Calculated properties

PET-MAD-S 1.6 (machine-learned potential) run on RuCuAl [F-43m], +1.5% biaxial strain in the (111) plane finished: volume = 14.9 Å³/atom
r2SCAN run on Ti3CN2 [No. 12] finished: volume = 9.7 Å³/atom
PBEsol run on Pd2Ni2SiGe3 [Pm], +3% biaxial strain in the (001) plane finished: volume = 14.6 Å³/atom
optB86b-vdW run on PbTiO2S [No. 38], at 12 GPa finished: volume = 14.3 Å³/atom